Calculated properties

DFT-PBE gives a Si substitutional on Ga in GaSb (P3m1) (1 in 18) (remark: doubtful: it includes the strain energy of another functional's geometry) an energy of substitution of 0.97 eV.

PBE+D3(BJ) predicts that a Sb substitutional on Te (next to 3 Ga) in InGaSeTe (P3m1) (1 in 8) has a unit-cell parameter a of 4.084 Å, a length of lattice vector c of 16.52 Å, an average distance from the dopant site to its 3 nearest neighbors of 2.612 Å and a relative change in mean atomic volume of -0.444 %.

DFT (LDA) predicts that L12 Ni3Fe(111) (8.2 Å film) has a DOS near EF (about ±0.2 eV) of 0.932 states/eV per atom, a spin polarization near the Fermi level of -66.11 % and a maximum atom-resolved spin moment of 2.852 Bohr magnetons.

PBE+D3(BJ) gives a (11-20)-cut slab of ordered Mg0.5Zn0.5O (about 8 Å thick ({110} on the underlying cubic axes), with Cu for the outermost Zn) an electron affinity of 3.81 eV.

DFT-r2SCAN gives the (11-20) surface of Hg4ZnTe5 (R3m) (4.5 Å film) an ionization energy of 5.30 eV.

DFT-PBE gives a two-dimensional structure of W6PS5Se6 (middle pair) (remark: doubtful: the moment doesn't fit the electron count, so bands are partly filled on this k-mesh) a net spin magnetic moment per cell of 1.015 Bohr magnetons and a maximum atom-resolved spin moment of 0.085 Bohr magnetons.

DFT (LDA) predicts that a neutral Cu vacancy (site 2 of 4) in AuCu2I3 (P3m1) (36-atom cell) (remark: doubtful) has a net spin magnetic moment per cell of 0.427 Bohr magnetons and a maximum atom-resolved spin moment of 0.046 Bohr magnetons.

DFT-PBEsol gives NiCu2(001) (I4/mmm) (5.3 Å film) an E_vac − EF of 4.78 eV.